First-principles data

bare TiN(100) versus amorphous SiO2 with 4.1 OH per nm², initial uptake of MoCl5 after the inhibitor butyl(dimethylamino)dimethylsilane (100 Pa; a full layer wherever it stays), precursor at 10 Pa by transition-state theory on rev-vdW-DF2//r²SCAN+rVV10 (no better than guessing on published processes) (remark: this method missed its lab check on sticking probabilities; first steps on ideal surfaces, not a film's selectivity; one patch of a glass that a learned potential made; the slab has a lower form; this approach missed its lab check on selectivity; uptake on SiO2 is rough; uptake on TiN(100) may be too high) -> log10 of the uptake rate on TiN(100) over that on SiO2 at 250 °C 11.2, log10 of the uptake rate on TiN(100) over that on SiO2 at 400 °C 9.7